DFT results

1. MgO (Fm-3m): DFT (PBEsol) incompressibility 158 GPa [experiment: bulk modulus = 160 GPa (periclase, single crystal, 298 K, adiabatic)]
2. ZnS (P3m1, trigonal), at p = 2 GPa: r2SCAN meta-GGA calculated Eg^dir 2.819 eV [experiment: ZnS (cubic, F-43m) at ambient pressure: band gap = 3.68 eV (298 K)]
3. MgZn2HgTe4 (I-4, tetragonal): HSE12s calculated Eg^dir 1.780 eV
4. Fe2PtCoNi4 (P4/mmm, tetragonal): DFT-LDA single-crystal elastic constant C13 201.6 GPa, single-crystal elastic constant C33 356.3 GPa, single-crystal elastic constant C44 158.4 GPa, maximum local spin moment 2.772 Bohr magnetons, magnetocrystalline anisotropy K per atom (K > 0 for an easy axis) -0.005 meV per atom, uniaxial magnetocrystalline anisotropy constant Ku (positive for easy axis) -0.076 MJ/m³
5. Ag2Al (Cmmm, orthorhombic): WC calculated energy gap 0.00 eV
6. CaBi2SnO6 (P-6m2, hexagonal): HSE06 hybrid DFT V/N 15.6 Å3/atom
7. MgHg3Se4 (Fmm2): SevenNet-l3i5 (machine-learned potential) V/N 30.1 Å3/atom
8. Ge2Sn3ZnO6 (P4mm, tetragonal), at p = 0.5 GPa: rVV10 (remark: doubtful) electron effective mass m* 0.67 m0
9. In2Ga4SeS5 (Cm, monoclinic), applied [010]–[100] shear of +1.8%: rev-vdW-DF2 electron effective mass m* 0.15 m0
10. Na3CaYS4 (P-43m, cubic): PBE0@PBE calculated Eg^dir 5.011 eV
11. Ti7Te (Fm-3m): DFT (PBEsol) incompressibility 122 GPa
12. CrRuP (Pnma, orthorhombic): PBEsol+DMFT calculated energy gap 0.00 eV
13. Hf4ZnGaN2 (P-6m2, hexagonal), uniaxial strain ε = +1% along [11-20]: DFT (PBEsol) near-Fermi-level density of states (DOS, window half-width ≈ 0.2 eV) 0.307 states/eV per atom, E_strained − E_unstrained 1.053 meV per atom, tension-positive uniaxial stress 2.348 GPa
14. In4GaB2N7 (Imm2, orthorhombic): DFT (PBEsol) calculated energy gap 0.28 eV
15. MgZnO2 (Pm, monoclinic): rigid-ion Morse (force field) V/N 11.8 Å3/atom
16. antiperovskite Mn4N (Pm-3m): r2SCAN+rVV10 ΔHf -0.25 eV per atom [experiment: formation enthalpy = -130.5 kJ/mol, or -0.27059 eV/atom (298 K, nonstoichiometric compound)]